Computed values

Within PBE0-D3(BJ)//ωB97X-D3(BJ), dissociative electron capture by gaseous CF3CHF to give CF3CH + F⁻ (parent molecule: 1,2,2,2-tetrafluoroethyl radical) (remark: not checked against measurements) is found to have a thermochemical reaction threshold ΔE(0 K) of 1.92 eV.

A suspended (111)-oriented film, 1.73 nm in thickness, of AlNi in Pm-3m, cubic (21 atomic layers, both faces Al-terminated, 300 K, current along [10-1]) was studied in RPBE on rescaled r2SCAN geometries (remark: not checked against measurements), where its width-normalized ballistic conductance at ΔE_F = -0.2 eV equals 16.4 G₀/nm, its width-normalized ballistic conductance at ΔE_F = -0.1 eV equals 15.6 G₀/nm, its width-normalized ballistic conductance at ΔE_F = +0.1 eV equals 17.0 G₀/nm and its width-normalized ballistic conductance at ΔE_F = +0.2 eV equals 14.4 G₀/nm.

Within DFT-LDA, polar orthorhombic (Pca21) ZrO2 with Ba on 9.38% of the cation sites and compensating vacancies on 4.69% of the O sites (stress-free, one quasi-random Zr29Ba3O61 cell, single domain, axis 1 the long one and 3 along the polarization as counted from fluorite) (remark: not checked against measurements; the polar phase is strongly distorted) is found to have a piezoelectric coefficient e33 of -0.99 C/m², a piezoelectric coefficient e31 of 0.63 C/m², a piezoelectric coefficient e32 of -1.05 C/m², a piezoelectric coefficient e15 of 0.39 C/m² and a piezoelectric coefficient e24 of 0.38 C/m².

the gas-phase reaction VEt4 + NH3 → VEt3(NH2) + C2H6 was studied in PBE0-D3(BJ) (remark: not checked against measurements; the barrier from the reactants' complex may be much higher), where its one-step barrier height in enthalpy at 298 K with respect to the free reactants equals 64.0 kJ mol⁻¹ and its ΔS^‡ of the elementary step at 298 K and 1 bar, vs. separated reactants equals -167 J/(mol K).

Within optB88-vdW//rev-vdW-DF2, the splitting of surface-bound AlH(N(CH3)3) into surface-bound AlH and N(CH3)3 fragments on the (111) face of iridium (remark: the same calculation in rev-vdW-DF2 missed its lab check; a bond is so stretched that an adsorbate may be little more than its pieces; the barrier may be far too high, as the path may not begin at the reactant's lowest pose) is found to have an energy barrier for the surface reaction from the adsorbed initial state of 1.28 eV.

La/Sc co-substituted Sr2TiO4 (Ruddlesden-Popper phase, 2 La replacing Sr and 2 Sc replacing Ti in 4 f.u.) (lowest arrangement found, stress-free, space group Pc, the ideal Ruddlesden-Popper cell's axes a ≤ b) was studied in DFT-LDA (remark: the same calculation in PBEsol on the r2SCAN+rVV10 structure missed its lab check), where its ε_∞ along a equals 4.75, its ε_∞ along b equals 4.75 and its ε^∞_cc equals 4.67.

AlMe3 adsorbed on bare 4H-SiC(11-20) (coverage 0.93 per nm², intact) was studied in RPBE-D3//r2SCAN+rVV10 (remark: the same calculation in r2SCAN+rVV10 missed its lab check), where its adsorption energy referenced to half a gas-phase Al2Me6 dimer equals -2.43 eV.

An O atom (of a hydroxyl; neighbours Ga at 1.91 Å (which has 5 O), In at 2.24 Å (6 O); H at 0.967 Å; 0.97 Å from the defect) at an O vacancy holding two H (charge +2; as one H on metal and a hydroxyl; the missing O was bonded to 2 In and 1 Zn; nearest metals In at 1.9 Å, Zn at 2.3 Å, In at 2.6 Å, Ga at 2.9 Å and Ga at 3.3 Å) in amorphous In-Ga-Zn oxide (In:Ga:Zn = 3:2:1) was studied in HSE06 on r2SCAN geometries (remark: such values missed their lab check; a learned potential made the glass), where its electric quadrupole coupling constant C_Q of the O-17 nucleus equals -7.60 MHz and its asymmetry parameter η of the electric field gradient tensor equals 0.80.